Computed values

Ni8BeGe3(210) surface in Pm, No. 6, spin-paired calculation | DFT (r2SCAN) | surface energy γ 1.74 J/m2
NaCaI3 in R3c, No. 161 | DFT (r2SCAN) | E_form -1.69 eV/atom
Mg3Cd5Se16 in R-3, No. 148, temperature: 600, bands: hse06, carriers: holes, doping: 19 | perturbation theory (r2SCAN) | ε∞ (AMSET input) 7.9
Mg2CdAs2(100) surface in Fdd2, No. 43 | r2SCAN+rVV10 | surface energy γ 0.63 J/m2
Ti2ReSi in Ama2, No. 40 | DFT (PBEsol) | volumetric mass density 9.04 g/cm3 | energy above the convex hull of competing phases 107 meV/atom | density of states at the Fermi energy 1.12 per eV per atom
PbGa2Al2O7 in C2/c, No. 15 | hybrid DFT (HSE06) | calculated band-gap energy 4.78 eV
InGaAs2 in Pna21, No. 33 | hybrid DFT (HSE06) | calculated lowest direct bandgap 0.90 eV [measured: Ga0.5In0.5As (alloy, F-43m): band gap = 0.81 eV]
Hg3V2O6 in P-1, No. 2 | DFT (r2SCAN) | volumetric mass density 7.90 g/cm3 | energy above the convex hull of competing phases 24 meV/atom | atomization energy per atom 4.21 eV/atom